First-principles data

When the gas-phase reaction PdCp2 → PdCp + Cp is calculated with a collision-limit estimate on r²SCAN-D4//PBE0-D3(BJ) (remark: not checked against measurements; a ground state's spin is unsure; a structure keeps a stray imaginary mode), the log10 of the upper limit to the high-pressure-limit rate constant (s⁻¹) at 200 °C is -9.7, the log10 of the upper limit to the high-pressure-limit rate constant (s⁻¹) at 300 °C is -4.5 and the log10 of the upper limit to the high-pressure-limit rate constant (s⁻¹) at 400 °C is -0.9.
We ran a collision-limit estimate on ωB97M-V//PBE0-D3(BJ) on the gas-phase reaction SnCl3I → SnCl3 + I (remark: not checked against measurements) and found that its log10 of the upper limit to the high-pressure-limit rate constant (s⁻¹) at 200 °C is -8.0, its log10 of the upper limit to the high-pressure-limit rate constant (s⁻¹) at 300 °C is -3.7 and its log10 of the upper limit to the high-pressure-limit rate constant (s⁻¹) at 400 °C is -0.6.
When the gas-phase reaction SiF3(OEt) → SiF3 + OEt is calculated with a collision-limit estimate on ωB97M-V//PBE0-D3(BJ) (remark: not checked against measurements), the log10 of the upper limit to the high-pressure-limit rate constant (s⁻¹) at 200 °C is -38.2, the log10 of the upper limit to the high-pressure-limit rate constant (s⁻¹) at 300 °C is -28.0 and the log10 of the upper limit to the high-pressure-limit rate constant (s⁻¹) at 400 °C is -20.9.
When the gas-phase reaction [InCl2(OtBu)]2 → 2 InCl2(OtBu) is calculated with a collision-limit estimate on r²SCAN-D4//PBE0-D3(BJ) (remark: not checked against measurements), the log10 of the upper limit to the high-pressure-limit rate constant (s⁻¹) at 200 °C is -7.1, the log10 of the upper limit to the high-pressure-limit rate constant (s⁻¹) at 300 °C is -2.2 and the log10 of the upper limit to the high-pressure-limit rate constant (s⁻¹) at 400 °C is 1.2.
We ran a collision-limit estimate on ωB97M(2)//PBE0-D3(BJ) on the gas-phase reaction Ge(nPr)Cl3 → GeCl3 + nPr (remark: not checked against measurements) and found that its log10 of the upper limit to the high-pressure-limit rate constant (s⁻¹) at 200 °C is -16.5, its log10 of the upper limit to the high-pressure-limit rate constant (s⁻¹) at 300 °C is -10.1 and its log10 of the upper limit to the high-pressure-limit rate constant (s⁻¹) at 400 °C is -5.6.
When the gas-phase reaction MoCl5(OEt) → MoCl5 + OEt is calculated with a collision-limit estimate on r²SCAN-D4//PBE0-D3(BJ) (remark: not checked against measurements), the log10 of the upper limit to the high-pressure-limit rate constant (s⁻¹) at 200 °C is -3.3, the log10 of the upper limit to the high-pressure-limit rate constant (s⁻¹) at 300 °C is 0.8 and the log10 of the upper limit to the high-pressure-limit rate constant (s⁻¹) at 400 °C is 3.7.
We ran a collision-limit estimate on ωB97M(2)//PBE0-D3(BJ) on the gas-phase reaction AsH2Cl → AsH2 + Cl (remark: not checked against measurements) and found that its log10 of the upper limit to the high-pressure-limit rate constant (s⁻¹) at 200 °C is -17.6, its log10 of the upper limit to the high-pressure-limit rate constant (s⁻¹) at 300 °C is -11.7 and its log10 of the upper limit to the high-pressure-limit rate constant (s⁻¹) at 400 °C is -7.6.
When the gas-phase reaction GeMe2(OMe)2 → GeMe(OMe)2 + Me is calculated with a collision-limit estimate on ωB97M-V//PBE0-D3(BJ) (remark: not checked against measurements), the log10 of the upper limit to the high-pressure-limit rate constant (s⁻¹) at 200 °C is -18.4, the log10 of the upper limit to the high-pressure-limit rate constant (s⁻¹) at 300 °C is -11.9 and the log10 of the upper limit to the high-pressure-limit rate constant (s⁻¹) at 400 °C is -7.3.
When the gas-phase reaction LiI → Li + I is calculated with a collision-limit estimate on ωB97M-V//PBE0-D3(BJ) (remark: not checked against measurements), the log10 of the upper limit to the high-pressure-limit rate constant (s⁻¹) at 200 °C is -22.2, the log10 of the upper limit to the high-pressure-limit rate constant (s⁻¹) at 300 °C is -15.8 and the log10 of the upper limit to the high-pressure-limit rate constant (s⁻¹) at 400 °C is -11.3.
When the gas-phase reaction [Re(CO)5]2 → 2 Re(CO)5 is calculated with a collision-limit estimate on r²SCAN-D4//PBE0-D3(BJ) (remark: not checked against measurements; the dimer is a loose pair), the log10 of the upper limit to the high-pressure-limit rate constant (s⁻¹) at 200 °C is -3.2, the log10 of the upper limit to the high-pressure-limit rate constant (s⁻¹) at 300 °C is 1.0 and the log10 of the upper limit to the high-pressure-limit rate constant (s⁻¹) at 400 °C is 4.0.
When the gas-phase reaction CHCl3 → CHCl2 + Cl is calculated with a collision-limit estimate on ωB97M(2)//PBE0-D3(BJ) (remark: not checked against measurements), the log10 of the upper limit to the high-pressure-limit rate constant (s⁻¹) at 200 °C is -16.7, the log10 of the upper limit to the high-pressure-limit rate constant (s⁻¹) at 300 °C is -10.8 and the log10 of the upper limit to the high-pressure-limit rate constant (s⁻¹) at 400 °C is -6.6.
When the gas-phase reaction SeMe → Se + Me is calculated with a collision-limit estimate on r²SCAN-D4//PBE0-D3(BJ) (remark: not checked against measurements), the log10 of the upper limit to the high-pressure-limit rate constant (s⁻¹) at 200 °C is -12.1, the log10 of the upper limit to the high-pressure-limit rate constant (s⁻¹) at 300 °C is -7.1 and the log10 of the upper limit to the high-pressure-limit rate constant (s⁻¹) at 400 °C is -3.7.
We ran a collision-limit estimate on ωB97M-V//PBE0-D3(BJ) on the gas-phase reaction BF3(NMe3) → BF3 + NMe3 (remark: not checked against measurements) and found that its log10 of the upper limit to the high-pressure-limit rate constant (s⁻¹) at 200 °C is 5.6, its log10 of the upper limit to the high-pressure-limit rate constant (s⁻¹) at 300 °C is 7.8 and its log10 of the upper limit to the high-pressure-limit rate constant (s⁻¹) at 400 °C is 9.4.
We ran a collision-limit estimate on ωB97M(2)//PBE0-D3(BJ) on the gas-phase reaction MoCl5(NEt2) → MoCl5 + NEt2 (remark: not checked against measurements) and found that its log10 of the upper limit to the high-pressure-limit rate constant (s⁻¹) at 200 °C is 3.1, its log10 of the upper limit to the high-pressure-limit rate constant (s⁻¹) at 300 °C is 6.0 and its log10 of the upper limit to the high-pressure-limit rate constant (s⁻¹) at 400 °C is 8.0.
We ran a collision-limit estimate on ωB97M-V//PBE0-D3(BJ) on the gas-phase reaction MoCl5(SMe2) → MoCl5 + Me2S (remark: not checked against measurements) and found that its log10 of the upper limit to the high-pressure-limit rate constant (s⁻¹) at 200 °C is 9.6, its log10 of the upper limit to the high-pressure-limit rate constant (s⁻¹) at 300 °C is 11.1 and its log10 of the upper limit to the high-pressure-limit rate constant (s⁻¹) at 400 °C is 12.1.
When the gas-phase reaction ZnMe(OiPr) → Zn(OiPr) + Me is calculated with a collision-limit estimate on CCSD(T)//PBE0-D3(BJ) (remark: not checked against measurements), the log10 of the upper limit to the high-pressure-limit rate constant (s⁻¹) at 200 °C is -18.0, the log10 of the upper limit to the high-pressure-limit rate constant (s⁻¹) at 300 °C is -11.7 and the log10 of the upper limit to the high-pressure-limit rate constant (s⁻¹) at 400 °C is -7.3.
We ran a collision-limit estimate on ωB97M(2)//PBE0-D3(BJ) on the gas-phase reaction B(CF3)Cl2 → B(CF3)Cl + Cl (remark: not checked against measurements) and found that its log10 of the upper limit to the high-pressure-limit rate constant (s⁻¹) at 200 °C is -39.3, its log10 of the upper limit to the high-pressure-limit rate constant (s⁻¹) at 300 °C is -29.4 and its log10 of the upper limit to the high-pressure-limit rate constant (s⁻¹) at 400 °C is -22.5.
When the gas-phase reaction [HfH4]2 → 2 HfH4 is calculated with a collision-limit estimate on ωB97M(2)//PBE0-D3(BJ) (remark: not checked against measurements), the log10 of the upper limit to the high-pressure-limit rate constant (s⁻¹) at 200 °C is -3.2, the log10 of the upper limit to the high-pressure-limit rate constant (s⁻¹) at 300 °C is 0.1 and the log10 of the upper limit to the high-pressure-limit rate constant (s⁻¹) at 400 °C is 2.4.
We ran a collision-limit estimate on ωB97M(2)//PBE0-D3(BJ) on the gas-phase reaction Ge(NMe2)3 → Ge(NMe2)2 + NMe2 (remark: not checked against measurements) and found that its log10 of the upper limit to the high-pressure-limit rate constant (s⁻¹) at 200 °C is 7.9, its log10 of the upper limit to the high-pressure-limit rate constant (s⁻¹) at 300 °C is 9.9 and its log10 of the upper limit to the high-pressure-limit rate constant (s⁻¹) at 400 °C is 11.2.
We ran a collision-limit estimate on PBE0-D3(BJ) on the gas-phase reaction AlCl(OH)2 → Al(OH)2 + Cl (remark: not checked against measurements) and found that its log10 of the upper limit to the high-pressure-limit rate constant (s⁻¹) at 200 °C is -36.8, its log10 of the upper limit to the high-pressure-limit rate constant (s⁻¹) at 300 °C is -27.5 and its log10 of the upper limit to the high-pressure-limit rate constant (s⁻¹) at 400 °C is -21.0.
We ran a collision-limit estimate on ωB97M-V//PBE0-D3(BJ) on the gas-phase reaction CoCp(CO)(SMe2) → CoCp(CO) + Me2S (remark: not checked against measurements; unsure, as CCSD(T) disagrees; a ground state's spin is unsure; at the collision or kT/h limit) and found that its log10 of the upper limit to the high-pressure-limit rate constant (s⁻¹) at 200 °C is 13.0, its log10 of the upper limit to the high-pressure-limit rate constant (s⁻¹) at 300 °C is 13.1 and its log10 of the upper limit to the high-pressure-limit rate constant (s⁻¹) at 400 °C is 13.1.
We ran a collision-limit estimate on PBE0-D3(BJ) on the gas-phase reaction Pt(CO)3(PMe3) → Pt(CO)3 + PMe3 (remark: not checked against measurements) and found that its log10 of the upper limit to the high-pressure-limit rate constant (s⁻¹) at 200 °C is 5.3, its log10 of the upper limit to the high-pressure-limit rate constant (s⁻¹) at 300 °C is 7.7 and its log10 of the upper limit to the high-pressure-limit rate constant (s⁻¹) at 400 °C is 9.3.
When the gas-phase reaction Cr(CO)5(PH3) → Cr(CO)4(PH3) + CO is calculated with a collision-limit estimate on r²SCAN-D4//PBE0-D3(BJ) (remark: not checked against measurements), the log10 of the upper limit to the high-pressure-limit rate constant (s⁻¹) at 200 °C is -2.1, the log10 of the upper limit to the high-pressure-limit rate constant (s⁻¹) at 300 °C is 1.6 and the log10 of the upper limit to the high-pressure-limit rate constant (s⁻¹) at 400 °C is 4.2.
When the gas-phase reaction Cr(CO)3 → Cr(CO)2 + CO is calculated with a collision-limit estimate on ωB97M(2)//PBE0-D3(BJ) (remark: not checked against measurements; a ground state's spin is unsure), the log10 of the upper limit to the high-pressure-limit rate constant (s⁻¹) at 200 °C is 0.7, the log10 of the upper limit to the high-pressure-limit rate constant (s⁻¹) at 300 °C is 3.5 and the log10 of the upper limit to the high-pressure-limit rate constant (s⁻¹) at 400 °C is 5.4.
When the gas-phase reaction BCl2Br → BClBr + Cl is calculated with a collision-limit estimate on ωB97M(2)//PBE0-D3(BJ) (remark: not checked against measurements), the log10 of the upper limit to the high-pressure-limit rate constant (s⁻¹) at 200 °C is -37.4, the log10 of the upper limit to the high-pressure-limit rate constant (s⁻¹) at 300 °C is -27.9 and the log10 of the upper limit to the high-pressure-limit rate constant (s⁻¹) at 400 °C is -21.2.
When the gas-phase reaction Ti(NMe2)4 → Ti(NMe2)3 + NMe2 is calculated with a collision-limit estimate on CCSD(T)//PBE0-D3(BJ) (remark: not checked against measurements), the log10 of the upper limit to the high-pressure-limit rate constant (s⁻¹) at 200 °C is -18.9, the log10 of the upper limit to the high-pressure-limit rate constant (s⁻¹) at 300 °C is -12.1 and the log10 of the upper limit to the high-pressure-limit rate constant (s⁻¹) at 400 °C is -7.4.
We ran a collision-limit estimate on r²SCAN-D4//PBE0-D3(BJ) on the gas-phase reaction Zr(NMe2)2 → Zr(NMe2) + NMe2 (remark: not checked against measurements; a ground state's spin is unsure) and found that its log10 of the upper limit to the high-pressure-limit rate constant (s⁻¹) at 200 °C is -21.5, its log10 of the upper limit to the high-pressure-limit rate constant (s⁻¹) at 300 °C is -14.4 and its log10 of the upper limit to the high-pressure-limit rate constant (s⁻¹) at 400 °C is -9.4.
When the gas-phase reaction SiMe3(NEtMe) → SiMe3 + NEtMe is calculated with a collision-limit estimate on r²SCAN-D4//PBE0-D3(BJ) (remark: not checked against measurements), the log10 of the upper limit to the high-pressure-limit rate constant (s⁻¹) at 200 °C is -19.6, the log10 of the upper limit to the high-pressure-limit rate constant (s⁻¹) at 300 °C is -12.8 and the log10 of the upper limit to the high-pressure-limit rate constant (s⁻¹) at 400 °C is -8.0.
We ran a collision-limit estimate on r²SCAN-D4//PBE0-D3(BJ) on the gas-phase reaction Zr(SMe)4 → Zr(SMe)3 + SMe (remark: not checked against measurements) and found that its log10 of the upper limit to the high-pressure-limit rate constant (s⁻¹) at 200 °C is -19.8, its log10 of the upper limit to the high-pressure-limit rate constant (s⁻¹) at 300 °C is -13.1 and its log10 of the upper limit to the high-pressure-limit rate constant (s⁻¹) at 400 °C is -8.3.
We ran a collision-limit estimate on PBE0-D3(BJ) on the gas-phase reaction Hf(NMe2)3(OSiMe3) → Hf(NMe2)3 + OSiMe3 (remark: not checked against measurements) and found that its log10 of the upper limit to the high-pressure-limit rate constant (s⁻¹) at 200 °C is -43.2, its log10 of the upper limit to the high-pressure-limit rate constant (s⁻¹) at 300 °C is -32.3 and its log10 of the upper limit to the high-pressure-limit rate constant (s⁻¹) at 400 °C is -24.5.
When the gas-phase reaction SbH2(iPr) → SbH2 + iPr is calculated with a collision-limit estimate on CCSD(T)//PBE0-D3(BJ) (remark: not checked against measurements), the log10 of the upper limit to the high-pressure-limit rate constant (s⁻¹) at 200 °C is -5.2, the log10 of the upper limit to the high-pressure-limit rate constant (s⁻¹) at 300 °C is -1.1 and the log10 of the upper limit to the high-pressure-limit rate constant (s⁻¹) at 400 °C is 1.8.
We ran a collision-limit estimate on CCSD(T)//PBE0-D3(BJ) on the gas-phase reaction [CuH]2 → 2 CuH (remark: not checked against measurements) and found that its log10 of the upper limit to the high-pressure-limit rate constant (s⁻¹) at 200 °C is -0.1, its log10 of the upper limit to the high-pressure-limit rate constant (s⁻¹) at 300 °C is 2.5 and its log10 of the upper limit to the high-pressure-limit rate constant (s⁻¹) at 400 °C is 4.4.